According to r2SCAN, rhombohedral Sc3O3Se [#148] has an electron density-of-states effective mass of 0.75 mₑ, an effective density of states for electrons at T = 300 K of 1.6e+19 cm^-3, a CB1–CB2 separation of 0.24 eV, an effective hole mass of 3.5 mₑ, a m_h* (DOS) of 11 mₑ and a 300 K effective density of valence-band states N_V of 9.5e+20 cm^-3. According to r2SCAN, orthorhombic CaPdCd [#62] has an electric field gradient (EFG) V_zz at calcium nuclei of 1.43 ×10²¹ V/m², an asymmetry parameter of the electric field gradient at Ca of 0.12, a magnitude of the Ca quadrupole coupling constant of 1.41 MHz, a highest nuclear quadrupole resonance frequency of calcium of 0.302 MHz, an electric field gradient (EFG) V_zz at palladium nuclei of -5.40 ×10²¹ V/m² and an asymmetry parameter of the electric field gradient at Pd of 0.85. At the r2SCAN level, CaMg2Cu2Sn2 [R-3m] shows a wavelength of the dip in R(λ) of 510 nm and a reflectance at the dip minimum of 45 %. According to r2SCAN, Co3Ir2 [C2/m] has an electronic density of states N(E_F) with SO coupling of 1.10 per eV per atom and an E_coh (SOC) of 5.27 eV atom⁻¹. According to r2SCAN, monoclinic Ca8Ir2Pt [#8] has an electron occupation of the 5d subshell per iridium atom of 8.9, an occupied Ir 5d band center relative to the Fermi level of -1.87 eV, an electron occupation of the 5d subshell per platinum atom of 9.6 and an occupied Pt 5d band center relative to the Fermi level of -2.88 eV. According to r2SCAN, orthorhombic MgGa3Al [#64] has a hyperbolic bandwidth of 0.00 eV and a mean imaginary part of the interband dielectric function from 800 to 2500 nm of 111. According to r2SCAN+rVV10, monoclinic RbKHg2Cl6 [#15] has a minimum mercury–chlorine bond distance d_min of 2.34 Å, a minimum potassium–chlorine bond distance d_min of 3.00 Å and a minimum rubidium–chlorine bond distance d_min of 3.19 Å. At the r2SCAN level, Fe2Ni2Ir [C2/m] shows a D(E_F) of 0.56 per eV per atom.